Calculated properties

Within PBEsol, cadmium tantalum vanadium oxide (CdTaVO6) [P-1] (P-1 ordering, 67% unlike pairs) (remark: doubtful) is found to have a m_e* of 2.96 m₀.
GeBr4 [P-43m] (under biaxial strain of +4.5% in the (001) plane, other dimensions fixed) was studied in rev-vdW-DF2 (remark: doubtful), where its m_e* equals 0.59 m₀.